With r²SCAN+rVV10, we obtain for the reaction HfCl3* → HfCl2* + Cl* (further dissociation; following HfCl4 → HfCl3* + Cl*; the grafted Hf is bonded to three O of the surface) on adsorbate-free (10-10) surface of wurtzite-type ZnO (surface cell area 1.34 nm²) a QTAIM (Bader) charge of the reacting O atom at the transition state of -1.28 e, a QTAIM (Bader) charge of the reacting Hf atom at the transition state of 2.57 e and a QTAIM (Bader) charge of the reacting Cl atom at the transition state of -0.65 e.
With r²SCAN with HSE06 band edges, we obtain for W_B in zincblende BAs (remark: a further charge may be stable; a charge may not be stable) a lower limit of the stable charge states of -2 e.
Calculations on the tetragonal polymorph of ZrO2 (P42/nmc) with germanium replacing 6.25% of the host cations (epitaxially strained to the (001) plane of the polar phase at -2% biaxial strain, in its own lowest-energy orientation, single Zr30Ge2O64 SQS) with r²SCAN+rVV10 (remark: not checked against measurements) yield a direction-averaged optical permittivity of 5.05.
With HSE06 on r²SCAN geometries, we obtain for an extra Mo atom in silicon-rich hydrogenated amorphous silicon nitride (SiN:H) with 13% H (mean over cells' lowest sites) (remark: not checked against measurements; the glass is a bond-switching model; charge or spin leaves the guest in some cells; inside a band) an E(4+/3+) - E_VBM of -1.21 eV and an E(3+/2+) - E_VBM of -0.16 eV.
Calculations on the reaction Y-O + H2O → Y-OH + H-O of one molecule with one Y-O bond in amorphous-phase Y2Si2O7 (for one 2.37 Å bond chosen as representative, with 7 O around the Y under attack and 1 Si plus 2 Y around the leaving O, at 87° and 129° to the bond) with PBE0-D3(BJ) on r²SCAN+rVV10 geometries (remark: the same calculation in r2SCAN+rVV10 missed its lab check on reaction energies; a learned potential made the glass; other bonds change too; the search is unsure in glasses with a metal; the attacked bond doesn't fully break) yield an E(product) − E(empty glass) − E(free molecule) of 0.04 eV.
With r²SCAN ΔSCF on r²SCAN+rVV10 geometries, we obtain for a Mo atom (in F4Mo; bonded to 4 F, and to 2 O of the surface) of reacted MoF6 (split into F4Mo (on Mo and O) and 2 × F (on Mo)) on Mo(110)-(2×1)-O (θ = 1/2, 3-fold hollow sites) (coverage 0.89 × 10¹⁴ cm⁻²) (remark: its lab check passed, but had no case like this; other products may be lower; less sure for a transition metal in a compound) a Mo 3d5/2 binding energy (referenced to the Fermi level, calibrated to one measured line) of 230.63 eV, a Mo 3d5/2 binding energy shift relative to the substrate peak of 2.73 eV, a Mo 3d5/2 initial-state shift vs. the substrate line of 3.18 eV and a relaxation contribution to the Mo 3d5/2 chemical shift with respect to the substrate peak of -0.45 eV.
With ωB97M-V/SMD//B3LYP-D4, we obtain for the aqueous-phase oxidation of In(OH)2(H2O)-PH2 (a model cluster for InP) with Cl2 at the In-P bond (extra explicit H2O: 3, etchant: 1 mol/L, reaction type: multistep oxidation) (remark: this method missed its lab check; the change with temperature is unreliable; rough, as its top isn't a saddle; the metal has fewer neighbors than in many solids, so may react far more easily than its film; the metal may hold too few waters; ωB97M-V's barriers on metals are below measured ones) a ΔG‡ at 80 °C (maximum rise in G from the reactants or any prior minimum) of 20.0 kJ/mol and a lg(k/s⁻¹) per bond from Eyring theory at 80 °C and c(etchant) = 1 mol/L of 9.9.
With B2GP-PLYP-D3(BJ)//ωB97X-D3(BJ), we obtain for the gas-phase DEA pathway from Co(SiCl3)(CO)2 to the fragment anion SiCl3⁻ and its neutral counterpart Co(CO)2 (remark: not checked against measurements; the double hybrid and the other functionals disagree; a ground state's spin is unsure; spin-contaminated) a thermochemical onset at 0 K of -1.51 eV.
With r²SCAN+rVV10, we obtain for a short-circuited thin-film capacitor of (001)-oriented P4mm BaTiO3 contacted by the SrO planes of two SrRuO3(001) electrodes (21 cation planes thick, ending in TiO2, cubic perovskite SrRuO3 strained to fit the film, abrupt single-domain model, planes counted from the interface that the polarization points away from) (remark: not checked against measurements) a N(E_F) in cation plane 1 of 0.041 per eV per cation, a N(E_F) in cation plane 2 of 0.0016 per eV per cation, a N(E_F) in cation plane 3 of 0.0014 per eV per cation, a N(E_F) in cation plane 4 of 3.5e-05 per eV per cation, a N(E_F) in cation plane 5 of 6.2e-05 per eV per cation and a N(E_F) in cation plane 6 of 1.2e-06 per eV per cation.
With RPBE on rescaled PBEsol geometries, we obtain for the (553) surface of Al [Fm-3m] (unreconstructed, vicinal to (111)) (remark: not checked against measurements) a surface energy per unit area of 0.8 J/m2. Experiment gives Al (Fm-3m) a mean surface energy of 1.08 J/m² (at the melting point).
With r²SCAN+rVV10, we obtain for RuO4 adsorbed on a full inhibitor layer of 1,2,4-triazole (bound by triazole → C2H2N3* + ½ H2; 5.6 per nm²) on bare (100) face of TiN (1.78 nm² surface unit cell) a d(O_mol···H_inh), shortest of 2.38 angstrom, a Ru height of the precursor above the pristine layer's top heavy atom of 2.3 angstrom and a net QTAIM (Bader) charge of the adsorbed species of -0.13 e.
With r²SCAN+rVV10//rev-vdW-DF2, we obtain for the surface reaction CH2CNHC_ads → CH2CNC_ads + H_ads on CoSi(100), Co/Si termination (remark: not checked against measurements; the slab's lower magnetic state isn't used) a Δ_rE for separately adsorbed species of -0.21 eV.
Calculations on a (001)-oriented anatase TiO2/GeO2 superlattice (1 and 1 cation planes in turn, stress-free, space group I-4m2, the ideal anatase cell's axes a ≤ b, single domain at 0 K and fixed strain) with LDA (remark: the same calculation in r2SCAN+rVV10 missed its lab check) yield an orientationally averaged static dielectric constant of 16.2, a static permittivity ε_⊥ perpendicular to the layers of 12.7, a static dielectric tensor component ε_aa of 17.9, a static dielectric constant along b of 17.9 and a static dielectric constant along c of 12.7.
With transition-state theory with Eckart tunneling on PBE0-D3(BJ)//ωB97X-D3(BJ), we obtain for the reaction Rh(CH2CHCH2)(CO)2(g) + SiH3N(CH3)2(g) → Rh(N(CH3)2)(CO)2(g) + SiH3CH2CHCH2(g) (ligand exchange) (remark: not checked against measurements) a base-10 logarithm of the limiting high-pressure rate constant k_∞ in cm³ molecule⁻¹ s⁻¹ at 100 °C of -33.3, a base-10 logarithm of the limiting high-pressure rate constant k_∞ in cm³ molecule⁻¹ s⁻¹ at 200 °C of -29.8, a base-10 logarithm of the limiting high-pressure rate constant k_∞ in cm³ molecule⁻¹ s⁻¹ at 300 °C of -27.5 and a base-10 logarithm of the limiting high-pressure rate constant k_∞ in cm³ molecule⁻¹ s⁻¹ at 400 °C of -25.9.
With r²SCAN, we obtain for an O atom (neighbours Zn at 1.90 Å (which has 3 O), In at 2.18 Å (5 O), In at 2.20 Å (5 O), In at 2.39 Å (6 O); 2.73 Å from the defect) at interstitial H (charge 0; as H on metal; nearest metals Zn at 1.7 Å, Zn at 1.8 Å, Ga at 2.9 Å, In at 3.0 Å and Zn at 3.1 Å) in amorphous In-Ga-Zn oxide (In:Ga:Zn = 5:1:6) (remark: a learned potential made the glass; the structure isn't a minimum in HSE06; this form is never the stable one in HSE06) a site-projected s spin magnetisation (PAW sphere) of 0.001 electrons and a p-orbital spin population in the atom's PAW sphere of 0.071 electrons.
With HSE06 on r²SCAN geometries, we obtain for P63mc 4H-SiC with 6.25% Al occupancy of the C sublattice (3.0×10²¹ cm⁻³) (periodically repeated neutral dopants, h site coordinated by 4 Si, r2SCAN lattice constants of the pristine host, site symmetry 3m, no SOC) (remark: not checked against measurements; another form is close in energy, and other methods may prefer it; the conduction band edge is ill-defined) a shift due to doping of the lowest-lying minority-spin state of the split conduction band minimum (CBM) of -0.410 eV, a spectral wt. (lowest CB-edge sublevel, minority spin) of 12 %, a shift of the second-lowest minority-spin CBM-derived level upon doping of -0.012 eV, a minority-spin spectral weight of the second-lowest CBM sublevel of 48 %, a shift on doping of the third-lowest level into which the conduction band edge splits (minority spin) of 0.029 eV and a spectral weight of the third-lowest level into which the conduction band edge splits (minority spin) of 12 %.
With binary-encounter-Bethe (BEB) theory on Hartree-Fock orbitals with an ωB97M-V threshold, we obtain for gaseous Ti(NH2)2 (name: diamidotitanium) (remark: not checked against measurements; Hartree-Fock's electronic state may differ from DFT's) a maximum total ionisation cross section by electron impact of 9.46 Å² and an energy of the electron-impact ionisation cross-section maximum of 74 eV.
Calculations on a C atom (bonded to O and 2 C; C-O 1.31 Å, C-C 1.36 to 1.52 Å) of gaseous hexafluoroacetylacetone (enol) (Hhfac) (molecule in vacuo) with r²SCAN ΔSCF on r²SCAN+rVV10 geometries yield a C 1s XPS binding energy on the vacuum scale with single-line experimental calibration of 294.33 eV, a ΔBE(C 1s) vs. gas-phase CH4 (reference C bonded to 4 H) of 3.49 eV, an initial-state contribution to the C 1s core-level shift relative to C bonded to 4 H in gas-phase CH4 of 4.65 eV and a screening term in ΔE_B(C 1s) relative to C bound to 4 H in CH4(g) of -1.16 eV.
With scalar-relativistic LDA, we obtain for an isolated pair of neutral Na and Zr atoms (lowest electronic state found, classical scattering by the repulsive part of the potential, by centre-of-mass energy) (remark: not checked against measurements) a diffusion cross section at 100 eV of 3.40 Å², a diffusion cross section at 300 eV of 1.88 Å², a diffusion cross section at 1000 eV of 0.941 Å² and a diffusion cross section at 3000 eV of 0.433 Å².
With HSE06 on r²SCAN geometries, we obtain for an O atom (bonded to 3 Ga and 1 Zn; 2.80 Å from the defect) at an O vacancy (charge +2; the missing O was bonded to 1 Ga and 2 Zn; nearest metals Ga at 2.3 Å, Zn at 2.9 Å, Ga at 2.9 Å, Zn at 2.9 Å and Ga at 3.3 Å) in amorphous GaZnO_x (Ga/Zn = 5/1) (remark: such values missed their lab check; a learned potential made the glass) a ¹⁷O quadrupolar coupling constant C_Q of 3.57 MHz.
With r²SCAN+rVV10, we obtain for the reaction PH3(g) → PH2* + H* (dissociative adsorption; PH2 goes to the Si atom and H to the C atom) at an atom of a step's edge and a top atom bonded to it (bare C and bare Si) on otherwise H-terminated 4H-SiC(0001) with bilayer steps (surface cell area 2.62 nm²) a change in activation energy on including ZPE, with the adsorbed state as the initial state of -0.09 eV, a ZPE correction to the transition state energy, referenced to the separated reactants of 0.00 eV, a change in zero-point energy on adsorption, before reaction of 0.09 eV and a difference in zero-point energy between the product and the separated reactants (product minus reactants) of 0.15 eV.
Calculations on the band of the bend of H bonded to two Si (one mode per cell) at the reacting site after the step SiH3* → SiH* + H2(g) (at two bonded surface atoms (Ge-SiH3 and Ge-H)) on Si(110) with adsorbed H covering the rest of the surface (1.3 nm² supercell) with rev-vdW-DF2 (remark: the product may have lower forms) yield a harmonic normal-mode frequency of 648 cm⁻¹.
With r²SCAN with semicore states, we obtain for an O atom (bonded to 1 Ga and 2 Zn at 1.91 to 1.97 Å) in low-density a-InGaZnO4 model with ρ = 5.53 g·cm⁻³ (non-defective cell, melt-quench realization 2) (remark: such values missed their lab check; a learned potential made the glass) a ¹⁷O quadrupolar coupling constant C_Q of -3.37 MHz.
With ωB97M-V//r²SCAN+rVV10, we obtain for the reaction Hf* + F* + Sn(acac)2(g) → Hf(acac)* + SnF(acac)(g) at a top Hf atom (originally bonded to 6 F) on amorphous HfF4 (1.39 nm² cell) (remark: not checked against measurements; one site of one small amorphous model) a reaction energy of the ligand's uptake of -1.15 eV.
Calculations on Cl_i in beta-Ga2O3 [C2/m] (minimum-energy geometry along the jump path) with r²SCAN (remark: a rival form or path lies close; not checked against measurements) yield a relaxation volume ΔV_rel of the -1 charge state, Fermi energy at the valence band edge of 18.1 Å3 and a ΔV_rel (q = -1, E_F = E_C) of 10.9 Å3.
Calculations on an In atom (bonded to 5 O; 3.90 Å from the defect) at an O vacancy (charge 0; the missing O was bonded to 3 In and 1 Zn; nearest metals Zn at 1.9 Å, In at 2.0 Å, In at 2.1 Å, In at 2.3 Å and In at 3.7 Å) in a-InGaZnO (In:Ga:Zn = 4:1:1) with HSE06 on r²SCAN geometries (remark: such values missed their lab check, which had only other elements; a learned potential made the glass; it may ionize in a larger cell) yield a quadrupole coupling constant C_Q of ¹¹⁵In of -225 MHz.
Calculations on single Sc atom on freestanding graphene with a divacancy whose 4 edge carbons each bind a single H with r²SCAN+rVV10 (remark: not checked against measurements; leaving the opening costs more) yield a barrier to cross the sheet from its landing position of 0.74 eV and a through-plane migration barrier across the sheet from the deepest site of 0.93 eV.
Calculations on SiCl3F_ads → SiCl2F_ads + Cl_ads on silicon-terminated TaSi2(10-12) with rev-vdW-DF2 yield a length of the breaking Si-Cl bond in the transition state of 2.16 angstrom, an imaginary frequency of the transition state (magnitude, rigid slab) of 92 cm⁻¹, a total net Bader charge of the adsorbed species in the TS geometry of -0.25 e and a zero-point vibrational energy correction to the forward reaction barrier of -0.03 eV.
With CCSD(T)//ωB97X-D3(BJ), we obtain for the gas-phase dissociation IrMe(CO)2 → IrMe(CO) + CO (remark: not checked against measurements) a bond dissociation energy at 0 K of 1.89 eV.
With CCSD(T)//ωB97X-D3(BJ), we obtain for the gas-phase ion-pair formation e⁻ + AlBrI → AlBr⁺ + I⁻ + e⁻ (remark: not checked against measurements) a thermochemical onset at 0 K of 7.64 eV.
Calculations on CrCp2 adsorbed on hydroxylated α-Al2O3(0001), with 15.3 bridging OH per nm² (non-dissociative adsorption, θ = 0.73 nm⁻²) with r²SCAN+rVV10 yield an adsorbate net charge from Bader analysis of 0.00 e, a shift in the local vacuum level above the surface upon adsorption of 0.17 eV and an unsigned net spin moment of the adsorbate by Hirshfeld population analysis of 1.98 Bohr magnetons.
Calculations on a Zn atom (bonded to 4 O at 1.92 to 2.16 Å) in amorphous In-Zn oxide (In:Zn = 1:1) (defect-free, quenched sample 4) with HSE06 on r²SCAN geometries (remark: such values missed their lab check; a learned potential made the glass) yield a QCC C_Q for Zn-67 of 26.8 MHz.